Within r2SCANh, LiMg5Nb5O21S (space group #1) (treated as non-magnetic) is found to have a calculated Eg^dir of 5.37 eV and a density of 3.68 g/cc.
O5W2 (space group #15) was studied in r²SCAN, where its volume equals 11.7 Å3/atom.
AuFe2 (space group #139) was studied in r²SCAN, where its modulus of rigidity equals 38 GPa and its Young's modulus E equals 106 GPa.
Within HSE, Co2Ga4GeZn (space group #3) is found to have a calculated VBM–CBM gap of 0.00 eV.
The (21-1) face of LaO24Sb2W4Y5 (space group #3) was studied in GGA-PBEsol, where its E_surf equals 0.68 J/m2.
MgAlTe2I (space group I-42d) was studied in r2SCAN+rVV10, where its density equals 4.23 g/cc, its energy relative to competing phases equals 36 meV/atom and its energy of cohesion equals 3.22 eV atom⁻¹.
Within r²SCAN, NaSi8Y7 (space group #59) is found to have an average surface energy of the equilibrium crystal shape of 0.55 J/m2, a largest {hkl} Wulff area fraction of 67 %, a flatness of the crystal's equilibrium form of 3.62, an elongation of the Wulff shape of 1.28, a particle sphericity from the Wulff construction of 0.66 and an energy of formation for a particle 5 nanometres in size of -0.655 eV atom⁻¹.
Within r²SCAN, Ag5Nb8O24 (space group #16) (remark: the magnetic order is undecided) is found to have a maximum atomic magnetic moment μ_max of 0.44 μ_B, a μ_0M_s of 0.07 T, an unsigned degree of spin polarisation at EF of 100 % and an energy by which FM order is favored over the best competing order of 3.1 meV per magnetic atom.
Within r2SCANh, Ca7CuZn8O16 (space group Pmn21) is found to have a calculated VBM–CBM gap of 2.62 eV.
BeTe2Zn (space group #160) was studied in r2SCAN+rVV10, where its formation energy equals -0.47 eV atom⁻¹.
Within r²SCAN, Mg2N2Ti3 (space group #194) is found to have a volume of 14.1 Å3/atom.
The (100) surface of Y3AlBr3 (space group Pm-3m) was studied in r²SCAN (remark: on the Y2AlBr side of (100), nearest to Al and Y), where its r2SCAN H2(g) dissociative chemisorption barrier equals 0.2 eV, its kinetic barrier to dissociation of surface-bound H2 with the r2SCAN meta-GGA equals 0.48 eV and its transition-state (TS) energy for H2 splitting at the r2SCAN level equals 0.20 eV.
Within r²SCAN, Zr3B4C (space group R-3m) is found to have a density of 6.21 g/cc, an energy relative to competing phases of 29 meV/atom, an energy of cohesion of 7.20 eV atom⁻¹ and a DOS at the Fermi level of 0.10 per eV per atom.
Within r²SCAN, AlBe2Rh (space group #225) is found to have a density of 5.65 g/cc, an energy relative to competing phases of 299 meV/atom, an energy of cohesion of 4.58 eV atom⁻¹ and a DOS at the Fermi level of 0.32 per eV per atom.
The (001) face of orthorhombic O2W was studied in r2SCAN+U, where its E_surf equals 1.70 J/m2.
Within r²SCAN, AlN2ScZr2 (space group #194) is found to have a calculated VBM–CBM gap of 0.00 eV.
Within LDA, BaZn3Ga2 (space group Cmcm) is found to have a volume of 19.1 Å3/atom.
Measurements on InN (P63mc) find an electron affinity of 5.8 eV (approximate). Within r2SCAN+rVV10, the (110) face of InN (space group #223) is found to have a χ (semilocal DFT) of 5.12 eV and an ionisation energy I at the semilocal level of 5.29 eV.
Within r²SCAN, Cr7N8Ni (space group #123) is found to have a modulus of rigidity of 175 GPa and a Young's modulus E of 431 GPa.
Vac_Cu^0 in Al8Cu9Rh (space group #164) (Cu-rich conditions) was studied in r²SCAN, where its energy of formation equals 0.14 eV.
AlB4 (space group Pnma) was studied in r²SCAN, where its total magnetic moment per atom equals 0.00 μB/atom.
The (33-1) surface of In2GaN3 (space group Cm) was studied in r²SCAN, where its E_surf equals 1.63 J/m2.
The (110) surface of SrCa2SnTe4 (space group Fmm2) was studied in r²SCAN, where its E_surf equals 0.60 J/m2.
wurtzite-stannite Cu2HgS4Si was studied in HSE, where its volume equals 19.5 Å3/atom.
Sr2Fe4GeAs3 (space group Pmn21) was studied in r²SCAN, where its formation energy equals -0.52 eV atom⁻¹.
Within r²SCAN, Ac3AlTe6 (space group #36) is found to have a density of 6.18 g/cc, an energy relative to competing phases of 16 meV/atom and an energy of cohesion of 4.35 eV atom⁻¹.
Within r²SCAN, AlH2RuTh (space group #194) is found to have a volume of 13.6 Å3/atom.
Within r²SCAN, the (201) surface of Mo2FeB2 (space group P4/mbm) is found to have an E_surf of 2.97 J/m2.
GaSe4SiTl (space group #23) was studied in HSE, where its calculated Eg^dir equals 3.09 eV.
Within r²SCAN, Th4Ni3Ge (space group Pmm2) (remark: the magnetic order is undecided) is found to have a maximum atomic magnetic moment μ_max of 0.11 μ_B, a μ_0M_s of 0.09 T and an unsigned degree of spin polarisation at EF of 1 %.
Within r²SCAN, Pt5Al3 (space group Cmmm) is found to have a calculated VBM–CBM gap of 0.00 eV.
Within r2SCAN+rVV10, Dy6O12Os (space group #148) is found to have a splitting between the lowest and next conduction bands at the conduction band minimum of 4.16 eV, a minimum splitting between the top two valence bands near the VBM of 0.10 eV, a smallest principal effective mass of holes of 4.62 mₑ, a hole effective mass in the heaviest direction of 4.66 mₑ, an abs(Ev↑ − Ev↓) of 0.99 eV and a VB1–VB2 splitting at the VBM of 0.29 eV.